{"compound": "Si", "system": "Sc_Si defect, charge 0, spin 1/2, about Cs symmetry, nucleus: Si with 4 Si at 2.35 to 2.36 Å, 7.19 Å from the atom with the most spin", "method": "r2SCAN on HSE06 geometries", "remark": "sensitive to the k-mesh; the isotropic part lacks core polarization", "²⁹Si Fermi contact term [MHz]": -4.69, "anisotropic ²⁹Si hyperfine constant b (A∥ = a + 2b) [MHz]": -1.30}